Simulation summary

At the PW91 level, alpha′-FeCo shows an enthalpy of formation of -0.06 eV per atom.
According to LDA, SnSi3C2Ge2 [#156] has an enthalpy of formation of 0.40 eV per atom.
According to AM05, MoW2Ge2Si4 [#8] (remark: doubtful: it includes the strain energy of another functional's geometry) has an enthalpy of formation of -0.40 eV per atom.
At the revPBE+D3(BJ) level, PbCd2SSe2 [#119] shows an enthalpy of formation of -0.47 eV per atom.
At the LDA level, In2GaAs3 [P3m1] (P3m1 order with 33% unlike pairs) shows an enthalpy of formation of -0.21 eV per atom.
According to vdW-DF-cx, PbCsF3 [#140] has an enthalpy of formation of -2.69 eV per atom.
According to PET-OMat-S (machine-learned potential), Fe3Pt3CoMn [#115] has an enthalpy of formation of -0.16 eV per atom.
At the PBE level, IrMgPb2O6 [#225] shows an enthalpy of formation of -1.26 eV per atom.
At the LDA level, Sn4S6TeSe [#6] (remark: doubtful: it includes the strain energy of another functional's geometry) shows an enthalpy of formation of -0.41 eV per atom.
According to MACE-MPA-0 (machine-learned potential), SnCdO3 [#12] has an enthalpy of formation of -1.52 eV per atom.
According to SevenNet-0 (machine-learned potential), Zn2GeSiN4 [Pc] has an enthalpy of formation of -0.53 eV per atom.
At the PBEsol level, W5Ta5N12 [#150] shows an enthalpy of formation of -0.82 eV per atom.